| crystal | space group | system | theory | remark | result |
|---|---|---|---|---|---|
| amorphous In-Ga-Zn oxide (In:Ga:Zn = 1:2:1) | - | In atom (with a share of the trapped electrons; neighbours O at 2.10, 2.16 and 2.35 Å; nearest metal Zn at 2.76 Å; 2.58 Å from the defect) at interstitial H (charge -1; as a hydroxyl; nearest metals Ga at 2.4 Å, Zn at 2.5 Å, Zn at 2.5 Å, In at 2.6 Å and Ga at 2.8 Å) | HSE06 on r²SCAN geometries | such values missed their lab check, which had only other elements; a learned potential made the glass; metals trap two of the electrons, and in HSE06 such forms are almost never as stable as charge +1 | indium-115 quadrupolar coupling C_Q 425 MHz; η (EFG) 0.82 |
| amorphous InGaZnO4 (cooled at 270 K/ps) | - | In atom (with a share of the trapped electrons; neighbours O at 2.10, 2.17, 2.20 and 2.34 Å; nearest metal In at 2.80 Å; 3.9 Å from the defect) at interstitial H (charge -1; as a hydroxyl; nearest metals Zn at 2.5 Å, In at 2.7 Å, Ga at 2.9 Å, In at 3.0 Å and In at 3.0 Å) | DFT (r2SCAN) | not checked against measurements; a learned potential made the glass; it may ionize in a larger cell; metals trap two of the electrons, and in HSE06 such forms are almost never as stable as charge +1; without the cell's charged background, about 0.2 eV higher per unit of positive charge; with the core hole its sign may differ | In 1s XPS binding energy shift (initial-state approximation) referenced to the mean of all In sites in the defect-free film 0.10 eV; defect-induced initial-state shift in the In 1s binding energy of the same atom 0.16 eV |
| an extra W atom in amorphous W2C | - | relaxed from the largest voids, mean over sites | PBEsol on r²SCAN geometries | not checked against measurements; a learned potential made the glass; the glass settled further at some sites | solution energy referenced to bulk W 0.95 eV |
| NH3 adsorbed on amorphous SiO2 with 4.1 F per nm² | - | coverage 0.69 per nm², intact | RPBE-D3//r²SCAN+rVV10 | not checked against measurements; one small patch, and a learned potential made the glass; the surface is metastable, as it has a lower form | binding energy to the surface (negative if bound) -0.45 eV |
| bare W(110) | - | C atom (in CO; bonded to O, and to 3 W of the surface) of reacted Mo(CO)6 (split into C5MoO5 (on W) and CO (on W)), coverage 0.88 per nm² | r²SCAN+rVV10 | other products may be lower | interatomic distance between bonded C and O atoms 1.18 angstrom; minimum C–W bond distance to the substrate 2.01 angstrom; maximum C–W bond distance to the substrate 2.59 angstrom; height along the surface normal, measured from the adsorbate-free slab's topmost heavy atom 1.8 angstrom |
| isolated neutral Ca–W atom pair | - | lowest state found, classical two-body scattering using the repulsive portion of V(R), COM collision energy | scalar-relativistic CCSD(T) | not checked against measurements; less sure, as one determinant describes the pair poorly | diffusion cross-section Q⁽¹⁾ at E = 100 eV 4.22 Å²; diffusion cross-section Q⁽¹⁾ at E = 300 eV 2.64 Å²; diffusion cross-section Q⁽¹⁾ at E = 1000 eV 1.45 Å² |
| Cu | Fm3̄m, No. 225 | migration of a substitutional Ni impurity atom into a neighboring V_Cu, jump vector (0, 0.5, 0.5) in fractional coordinates, jump length 2.53 Å | r²SCAN + a wind-force scattering model | this method missed its lab check | wind effective valence times resistivity, K, with the current parallel to the atomic jump (negative sign for a wind force along the electron flow) -162 micro-ohm cm |
| Si(100)-(2×1):H with H–Si–Si–H dimers | - | Cl atom (in Cl3Sn; bonded to Sn; one of 3 alike) of reacted SnCl4 (split into Cl3Sn (on Si) and Cl (on Si)), coverage 0.85 × 10¹⁴ cm⁻² | HSE06 ΔSCF on r²SCAN+rVV10 geometries | its lab check passed, but had no case like this; other products may be lower | EB(Cl 2p3/2) (adsorbate-free surface E_vac = 0, calibrated to one experimental line) 203.34 eV |
| excess Cu atom in non-crystalline La₂Hf₂O₇ | - | +1 charge state, Fermi level at the middle of the gap, averaged over supercells using the most stable site in each | r²SCAN+rVV10 on r²SCAN geometries | not checked against measurements; a learned potential made the glass | solution energy referenced to bulk Cu 0.75 eV; E_sol (ref. free Cu atom) -3.39 eV |
| 3C-SiC | F-43m | B on C's site | DD-RSH-CAM | a lower state may be missing; this method missed its lab check on levels | PL band width W(300 K) for electron capture by the 0 state 0.45 eV |
| amorphous HfO2 with 6.7 OH per nm² | - | reaction Ru(tmm)(CO)3 → Ru(tmm)(CO)2* + CO (Ru(tmm)(CO)3 = tricarbonyl(trimethylenemethane)ruthenium) at a full inhibitor layer of 3-hexyne (bound by hexyne + H* → C6H11*; 2.5 per nm²), less one molecule per cell,, 1.19 nm² cell, gas at 10 Pa | transition-state theory on r²SCAN+rVV10 | not checked against measurements; one patch of a glass that a learned potential made; with estimated vibrations | log10 of the site-normalised net rate (s⁻¹) at 150 °C, parallel reactions not considered -16.1; log10 of the site-normalised net rate (s⁻¹) at 250 °C, parallel reactions not considered -13.1; log10 of the site-normalised net rate (s⁻¹) at 350 °C, parallel reactions not considered -11.1 |
| wurtzite-type GaN containing Si at 12.5% of cation sites and charge-balancing cation vacancies at 4.17% of cation sites | - | relaxed lattice parameters and positions (zero stress), one Ga₄₀Si₆N₄₈ SQS, no configurational averaging | DFT (PBEsol) | not checked against measurements | open-circuit longitudinal sound velocity along the c axis 8.04 km/s |
| gas-phase reaction ZrCp2(OiPr)2 → ZrCp2H(OiPr) + Me2CO | - | - | transition-state theory on ωB97M-V//PBE0-D3(BJ) | not checked against measurements | log10 of the first-order rate coefficient at the high-pressure limit, in s⁻¹, at 200 °C -9.4; log10 of the first-order rate coefficient at the high-pressure limit, in s⁻¹, at 300 °C -5.4; log10 of the first-order rate coefficient at the high-pressure limit, in s⁻¹, at 400 °C -2.6 |
| monolayer MoS₂ + 2.9 F/nm² adsorbed | - | reaction HF(g) → F(surface) + 1/2 H2(g), lateral cell area of 1.40 nm² | rev-vdW-DF2//r²SCAN+rVV10 | not checked against measurements; a rebuilt layer, which a real surface needn't reach; its electronic state is in doubt | cumulative average reaction energy up to this coverage, starting from zero 1.44 eV |
| fcc Ir(111) with 7.8 F atoms per nm², deposited at random and annealed | - | mean of 2 samples, 102 Å² surface cell | DFT (r2SCAN) | not checked against measurements | fraction of reflected electrons with conserved in-plane wavevector 0.45; fraction of electron reflection that is interband 0.49 |
| AlN(10-10), with one NH2 on each top Al and one H on each top N, after replacing 4.3 NH2 per nm² by F | - | reaction NH2(surface) + 1/2 F2(g) → F(surface) + 1/2 N2(g) + H2(g), lateral cell area of 0.93 nm² | RPBE//r²SCAN+rVV10 | not checked against measurements | cumulative average reaction energy up to this coverage, starting from zero -3.35 eV |
| Ti at the Σ13 (31-40)[0001] symmetric tilt grain boundary in hcp Ru | - | one solute atom per 0.83 nm² | DFT (PBEsol) | the same calculation in r2SCAN missed its lab check | segregation energy at the preferred site with respect to the substitutional position in bulk Ru (negative = exothermic) -0.87 eV |
| second transition state of Si-Ge bond breaking during aqueous etching of SiGe with HF (modeled by the SiH₂F-GeH₃ cluster) | - | 3 further explicit waters, etchant at 1 mol/L, associative path; at this point: Si-Ge breaks | B3LYP-D4/C-PCM | - | Si–Ge distance to the leaving group 2.929 angstrom; imag. freq. (abs. value) 105 cm^-1 |
| β-Si3N4(10-10) with 4.5 NH2 and 4.5 NH per nm² | - | etch step (*N)3Si(NH2) + HF(g) + HF(g) → (*N)2SiF(NH2) + *NH + HF(g) (HF breaking the Si-N back bond, with a second HF as the proton's relay), 1.32 nm² cell | HSE06-D3(BJ)//r²SCAN+rVV10 with a CCSD(T) cluster correction | r2SCAN+rVV10 missed its lab check on barriers; a higher saddle may lie on the way; a lower path may exist; the saddle covers only a later part of the step | ETS (relative to separated reactants) 0.45 eV |
| amorphous Ga-Zn mixed oxide with a molar Ga-to-Zn ratio of 2:1 | - | O atom (bonded to 2 Ga and 1 Zn; 3.87 Å from the defect) at an O vacancy holding one H (charge -1; as H on metal; the missing O was bonded to 3 Ga; nearest metals Ga at 1.4 Å, Ga at 1.6 Å, Ga at 2.2 Å, Ga at 3.4 Å and Zn at 3.4 Å) | HSE06 on r²SCAN geometries | such values missed their lab check; a learned potential made the glass; metals trap two of the electrons, and in HSE06 such forms are almost never as stable as charge +1 | nuclear quadrupole coupling constant C_Q of ¹⁷O 5.28 MHz |
| tantalum carbide TaC | Fm3̄m, No. 225 | random distribution of carbon vacancies, 24% of C sites, equivalent to 12.0 per 100 total lattice sites, no thermal vibrations, isotropic average | r²SCAN + Kubo-Greenwood on PBEsol geometries | not checked against measurements | residual (zero-temperature) resistivity 148 micro-ohm cm; residual resistivity per unit defect concentration 12 μΩ cm per % of sites |
| gas-phase reaction ZnHEt → ZnEt + H | - | - | CCSD(T)//PBE0-D3(BJ) | - | bond strength as the dissociation enthalpy at T = 298 K 334.9 kJ mol⁻¹ |
| YBi₂Cu₂O₄Se₂ | I4/mmm, No. 139 | r2SCAN lattice parameters and atomic positions | LAK | - | a-axis ρ₀λ figure of merit in the constant-mean-free-path approximation 33.0 ×10⁻¹⁶ Ω m²; (ρ₀λ)_c, constant mean free path 1850 ×10⁻¹⁶ Ω m²; resistivity times electron mean free path (same λ for all states, from the directional mean of the conductivity) 49.1 ×10⁻¹⁶ Ω m² |
| wurtzite GaN with Sc on 58.3% of the cation sites | - | stress-free, one quasi-random Sc28Ga20N48 cell | DFT (r2SCAN) | not checked against measurements | open-circuit longitudinal sound velocity along the c axis 6.49 km/s |